DFT results

AgAl6 (R-3m), neutral Ag-on-Al antisite (site 1 of 3), 28-atom cell; GGA-PBEsol; density of states within about 0.4 eV of the Fermi energy 0.352 states/eV per atom
InMgPd₈Pt₂Ge₂ (I4/mmm); SCAN; density of states within about 0.4 eV of the Fermi energy 0.625 states/eV per atom
Zr4Se3Te5 (Pm); r²SCAN+SOC; density of states within about 0.4 eV of the Fermi energy 0.231 states/eV per atom
PtNi2Ag3O6 (C2/m); r2SCAN meta-GGA; density of states within about 0.4 eV of the Fermi energy 0.328 states/eV per atom; spin polarisation of the electronic states near the Fermi level 89.42 %; maximum site-projected spin moment 1.374 μ_B